DFT results

At the r²SCAN+rVV10 shifted to the HSE06 gap level, SnCO3 (stannous carbonate) in #62 shows a n_a(589 nm) of 1.85, a refractive index for 589 nm light polarised parallel to the b-axis of 2.15 and an index of refraction for c-polarized light (589 nm) of 2.01.
At the r²SCAN+rVV10 level, PuMgRbSe3 in #63 shows an occupied Se 4p band center relative to the valence band maximum of -2.34 eV.